First-principles data

Formula	Space group	Theory	Result
Cs2BeGeO4	Fddd, #70	r2SCAN	hole eff. mass (a direction) 2.4 m0; effective mass of holes in the b direction 12 m0
CaMg14NiO16	P4/mmm	r2SCAN+U	in-plane (ab) hole effective mass 7.3 m0; m_h* (∥ c) 23 m0